{"compound": "ordered Rb0.5K1.5ZnAsH", "space_group": "Pm", "system": "-3.6% uniaxial strain along [001]", "method": "mBJ", "calculated smallest direct gap [eV]": 2.986}
{"compound": "solid hydrogen peroxide (HO)", "space_group": "P41212", "system": "+2.4% biaxial strain in the (110) plane, other dimensions held", "method": "DD-r²SCANH", "calculated smallest direct gap [eV]": 10.62}
{"compound": "Cu2ZnIn2Se5", "space_group": "Cm", "method": "SCAN0", "calculated smallest direct gap [eV]": 1.543}
{"compound": "defect chalcopyrite CdGa2Se4", "expt.": "smallest direct gap 2.5 eV (photoconductivity)", "method": "r²SCANh", "calculated smallest direct gap [eV]": 2.498}
{"compound": "Rb4OBr2", "space_group": "I4/mmm", "method": "HSE06 hybrid DFT", "calculated smallest direct gap [eV]": 1.733}
{"compound": "NaBiF6", "space_group": "R-3", "method": "DFT (PBEsol)", "calculated smallest direct gap [eV]": 3.083}
{"compound": "Ba2GaNbO6", "space_group": "Fm-3m", "system": "+3% biaxial strain in the (111) plane", "method": "DFT (PBEsol)", "calculated smallest direct gap [eV]": 3.133}
{"compound": "GeO", "space_group": "P213", "method": "DFT (PBEsol)", "calculated smallest direct gap [eV]": 2.595}
{"compound": "RbK2ScCl6", "space_group": "R-3", "system": "+0.5% uniaxial strain along [11-20]", "method": "DD-PBE0", "calculated smallest direct gap [eV]": 8.241}
{"compound": "LiSr2CuAs2", "space_group": "P-6m2", "method": "TPSSh", "calculated smallest direct gap [eV]": 1.076}
{"compound": "Mg3Zn4O7", "space_group": "R3m", "system": "+3% biaxial strain in the (0001) plane, other dimensions held", "method": "HSE06 hybrid DFT", "calculated smallest direct gap [eV]": 2.859}
{"compound": "ordered Cs0.4Na0.6H", "space_group": "C2/m", "method": "r²SCAN+SOC", "calculated smallest direct gap [eV]": 3.380}